Computed values

aqueous-phase Si–C bond cleavage by H2O in a SiF$_{3}$-CH$_{3}$ cluster model of low-k organosilicate glass, associative route in pure H₂O, 3 explicit waters in addition to the reactants by ωB97M-V/SMD//B3LYP-D4 (remark: this method missed its lab check) → gas-phase ΔE$_{el}$ part of the activation Gibbs energy at 25 °C 168.1 kJ mol⁻¹, solvation contribution to the Gibbs free energy of activation (implicit solvent, 25 °C) -59.9 kJ mol⁻¹, zero-point vibrational energy (ZPVE) contribution to the Gibbs energy of activation at 25 °C -1.4 kJ mol⁻¹, thermal correction to ΔH‡ at 25 °C (ZPE not included) -2.4 kJ mol⁻¹, −TΔS contribution to ΔG‡ at 25 °C 48.4 kJ mol⁻¹